DFT results

formula, symmetry, method, remark, highest zone-center phonon frequency [cm⁻¹]
Ga2 Mg3 Rh1, Immm, r2SCAN, without LO-TO splitting, 296
Mo3Mn, Cmmm, PBEsol, without LO-TO splitting, 288
Hf5 Pd1, P4/mmm, MACE-MPA-0 (machine-learned potential), without LO-TO splitting, 142
Cu1 Sc4 Zr1, P4/mmm, SevenNet-l3i5 (machine-learned potential), without LO-TO splitting, 180